First-principles data

With MACE-MPA-0 (machine-learned potential), we obtain for Co₅Al₄Ge [P4/mmm, No. 123] a lowest optical-branch frequency at the BZ center (negative for an imaginary mode) of 92.96 cm⁻¹. Calculations on LaScNiCu [Amm2] with r2SCAN yield a volume per atom of 20.5 Å3/atom.